Task: estimate the HSE06@PBE result for a 2D sheet of HfSSe (P2₁/m) (layer count 2).
Answer: computed band gap 1.6 eV

Q: What does PBE+D3(BJ) give for a neutral In vacancy (next to 1 As and 3 P) in In2PAs (P3m1) (36-atom cell) (remark: doubtful: the moment doesn't fit the electron count, so bands are partly filled on this k-mesh)?
A: The computed largest spacing between adjacent energy levels near the Fermi level is 0.287 eV and the computed E_LUMO − E_HOMO is 0.000 eV.

Task: estimate the DFT (PBE) result for an indium dopant on a lithium site in LiB₄Ge (Pmmm) (1 in every 4 substituted).
Answer: a-axis lattice constant 3.051 angstrom, cell parameter along the b axis 3.689 angstrom, unit cell dimension c 5.265 angstrom, mean dopant-site bond length (CN = 12) 2.612 angstrom and lattice volume change on a per-atom basis 3.552 %

Q: What does vdW-DF-cx give for the InCo(1 1 0) surface (Pm3̄m) (8.7-Å-thick slab)?
A: The magnetic moment is 0.1 μ_B/atom.

Task: estimate the DFT (PBE) result for Co2NiSi6 (Immm).
Answer: volume per atom 13 Å³ per atom

Task: estimate the PET-OMat-S (machine-learned potential) result for Ru₂PtNi₂Al₅ (P4/mmm).
Answer: elastic stiffness c44 97.88 GPa, Hill-averaged Poisson ratio 0.298, isotropic aggregate VP 5.890 km/s, speed of sound (shear waves, polycrystal) 3.158 km/s and Debye temperature (elastic) 443.8 K

In the lab, HfSe2 (P-3m1) shows a band gap of 1.13 eV (n-type).
Task: estimate the GLLB-SC result for a 2D sheet of CdI2-type hafnium(IV) selenide (layer count 2).
Answer: computed band gap 1.1 eV

Q: What does SevenNet-0 (machine-learned potential) give for the B2 caesium chloride(1 1 0) surface (11.5-Å-thick slab)?
A: The surface energy is 0.1 J m⁻².

Q: What does DFT (PBE) give for the ordered MnSi₀.₅Ge₀.₅(1 0 0) surface (P2₁) (13.7-Å-thick slab)?
A: The computed band gap is 0.0 eV.

Q: What does DFT (PBEsol) give for a (111) film of PtSn2 (about 11 Å thick, with In for the outermost Sn)?
A: The average nearest-neighbor distance ⟨dNN⟩ is 2.753 angstrom, the separation of the outermost nuclei along the surface normal is 9.308 angstrom and the distance from a substituent to the closest unsubstituted atom of the slab is 2.822 angstrom.

Q: What does AM05 give for a neutral missing silicon atom (site 4 of 5) in Ge₇Si₅ (Cm) (36 atoms/cell) (remark: doubtful)?
A: The total spin moment ms of the cell is 0.147 Bohr magnetons and the largest local spin magnetic moment μ_spin is 0.023 Bohr magnetons.

Q: What does DFT (PBEsol) give for Ga₄Sc₃AlP₈ (Fmm2)?
A: The hole effective mass mh* harmonically averaged over directions is 0.820 m_0 and the enthalpy of mixing ΔH_mix from the P4̄m2 end members GaAlP₂ and GaScP₂ is 17.09 meV atom⁻¹.

Q: What does DFT (PBE) give for the (010) surface of PdNiSi2 (P21/m) (6.8 Å film)?
A: The surface energy is 1.5 J m⁻².

Task: estimate the PET-MAD-S 1.6 (machine-learned potential) result for ordered Zr₀.₅Ti₀.₅Si₀.₅Ge₀.₅ (P2₁/m) (remark: without LO-TO splitting).
Answer: highest optical phonon frequency at Γ 354 cm⁻¹

Q: What does RPBE give for the rhodium monosilicide(0 1 0) surface (P2₁/c) (4.6-Å-thick slab)?
A: The computed band gap is 0.0 eV.

Task: estimate the DFT-LDA result for the PtCuSn₂(101̄0) surface (P3̄m1) (10.6-Å-thick slab).
Answer: surface energy 1.1 J m⁻²